Calculated properties

CF4 adsorbate on Co(0001) by detailed balance with unit sticking on optB88-vdW//rev-vdW-DF2 (remark: the same calculation in rev-vdW-DF2 missed its lab check on binding energies) → lg(k_des/s⁻¹) at T = 200 °C 12.8, lg(k_des/s⁻¹) at T = 300 °C 13.0, lg(k_des/s⁻¹) at T = 400 °C 13.1
La replacing Ti in the TiN(001)/m-HfO2(010)/TiN(001) MIM stack, 1.0 Å from the electrode's outer plane at interface 1, at a site bonded to 5 N + 1 O, 9.4×10¹³ per cm² by r2SCAN meta-GGA (remark: one site in one model; includes a wider rearrangement of the stack; not checked against measurements) → ΔE_form (Fermi level of the electrode, dhcp La and hcp Ti reference phases) 0.74 eV
HfCp2Me2 adsorbed on bare Mo(110), coverage 0.89 per nm², reacted: split into HfC11H13 (on Mo) and CH3 (on Mo), 1 Hf-C and 1 C-H bonds opened and 1 Hf-H bond formed by vdW-DF2 (remark: the same calculation in r2SCAN+rVV10 missed its lab check; other products may be lower) → energy change on reactive adsorption of the gas-phase molecule (negative if exothermic) -1.51 eV
non-crystalline In–Ga–Zn oxide with [In]:[Ga]:[Zn] = 3:1:2, Zn atom (bonded to 4 O; 3.45 Å from the defect) at an O vacancy holding one H (charge +1; as H on metal; the missing O was bonded to 2 In and 1 Ga; nearest metals Ga at 1.8 Å, In at 2.2 Å, In at 2.4 Å, Ga at 3.4 Å and Zn at 3.5 Å) by r2SCAN meta-GGA (remark: such values missed their lab check; a learned potential made the glass) → ⁶⁷Zn quadrupole coupling constant (C_Q) 10.6 MHz, asymmetry parameter of the nuclear quadrupole interaction 0.86
isolated neutral Zr–I atom pair, lowest electronic state found, classical scattering by the repulsive part of the potential, Zr striking I at rest, by laboratory energy by scalar-relativistic r²SCAN (remark: not checked against measurements) → nuclear stopping power per unit atomic number density at 172 eV 485 eV Å², nuclear stopping power per unit atomic number density at 516 eV 892 eV Å², nuclear stopping power per unit atomic number density at 1719 eV 1600 eV Å², nuclear stopping power per unit atomic number density at 5157 eV 2570 eV Å²
reaction SiCH3* → CH3* + Si* on Si-terminated C54-TiSi2(111) by harmonic transition-state theory on r²SCAN+rVV10//rev-vdW-DF2 (remark: the same calculation in rev-vdW-DF2 missed its lab check on barriers; the surface itself rearranges) → log10 of the forward rate constant in s⁻¹ at 200 °C -2.0, log10 of the forward rate constant in s⁻¹ at 300 °C 0.6, log10 of the forward rate constant in s⁻¹ at 400 °C 2.4, log10 of the reverse rate constant in s⁻¹ at 300 °C, per site at unit coverages 3.4
H atom elimination from WH2F2 upon gas-phase electron capture to leave the WHF2⁻ anion by PBE0-D3(BJ)//ωB97X-D3(BJ) (remark: not checked against measurements; a ground state's spin is unsure) → thermochemical threshold Eth(0 K) 1.86 eV
gaseous WF3⁺, singlet, cation of: tungsten trifluoride by ωB97M-V//ωB97X-D3(BJ) (remark: a ground state's spin is unsure; spin-contaminated) → singlet–triplet splitting ΔEST (triplet minus singlet, no ZPE) 0.05 eV
SiOCN (amorphous, 11 at% H, model formula Si40O40N18C10H14), reaction Si-C + NH3 → Si-NH2 + H-C of one molecule with one Si-C bond, mean over 3 typical bonds by r²SCAN+rVV10 (remark: barely checked against measurements; the glass is a bond-switching model; probably about 0.2 eV too low, to judge by coupled cluster on molecules) → transition state energy ETS (referenced to the free gas and pristine glass) 2.18 eV
reaction of Al(CH3CH(CH2)CH3)2* with TiCl4* to form Al(CH3CH(CH2)CH3)2Cl* and TiCl3* on Al-terminated Al3Ti(110) by rev-vdW-DF2 (remark: further bonds break past the saddle) → dTS(Ti-Cl), breaking bond 3.55 Å, Al–Cl distance in the transition state, forming bond 2.53 Å, imaginary frequency of the transition state (magnitude, rigid slab) 54 1/cm, Bader charge on the adsorbate in the transition state (net) -1.71 e, ZPE correction to Ea,fwd -0.01 eV
transition state of the gas-phase reaction MoOCl4 + SiCl(OSiH3)3 → Mo(OSi(OSiH3)3)Cl5, singlet path; second reactant: a molecular model of a chloride; surface modeled: silica by ωB97X-D3(BJ) → d(Si–Cl) of the breaking bond 2.42 Å, MBO of the breaking Si–Cl bond 0.51, r(Mo–Cl) for the bond being formed 2.51 Å, MBO(Mo···Cl) for the bond being formed 0.66, r(Si–O) for the bond being formed 1.86 Å, MBO(Si···O) for the bond being formed 0.63
reaction CHCC* → CH* + C2* on Mo/Si-terminated tetragonal MoSi2(110) by r²SCAN+rVV10//rev-vdW-DF2 (remark: not checked against measurements) → ΔE_rxn (species adsorbed separately) -1.11 eV